ZnCd<sub>2</sub>Mg<sub>2</sub>S<sub>3</sub>Se<sub>2</sub> (space group Cm, #8) / vdW-DF3-opt1 (remark: doubtful: it includes the strain energy of another functional's geometry) / mixing energy relative to Cd<sub>4</sub>ZnS<sub>3</sub>Se<sub>2</sub> and Mg<sub>4</sub>ZnS<sub>3</sub>Se<sub>2</sub> in the Cm structure: 2.868 meV per atom
ZnCd<sub>3</sub>MgS<sub>3</sub>Se<sub>2</sub> (space group Cm, #8) / PBEsol / mixing energy relative to Cd<sub>4</sub>ZnS<sub>3</sub>Se<sub>2</sub> and Mg<sub>4</sub>ZnS<sub>3</sub>Se<sub>2</sub> in the Cm structure: 7.590 meV per atom